Simulation summary

orthorhombic ordered Ga₀.₈Al₀.₂N [Imm2]
functional: hybrid DFT (HSE06)
calculated maximum bandgap in the neighbourhood of the Fermi energy: 3.437 eV
calculated E_gap (HOMO-LUMO): 3.437 eV
lab value: Ga0.8Al0.2N (alloy, P63mc): optical gap 3.88 eV (film, n-type, on sapphire, from transmission cut-off near 320 nm, nominal composition, optical transmission)

orthorhombic CdHg₃SeTe₃ [Amm2], Hg_{Se} (q = 0), 32-atom cell
functional: r2SCAN+rVV10
calculated maximum bandgap in the neighbourhood of the Fermi energy: 0.252 eV
calculated E_gap (HOMO-LUMO): 0.252 eV